{"compound": "In-Zn-O in the amorphous phase (In:Zn at. ratio 2:1)", "system": "O atom (bonded to 3 In and 1 Zn at 2.01 to 2.23 Å), defect-free, melt-quenched sample 1", "method": "HSE06 on r2SCAN geometries", "remark": "such values missed their lab check; a learned potential made the glass", "NQCC C_Q for ¹⁷O [MHz]": -2.95}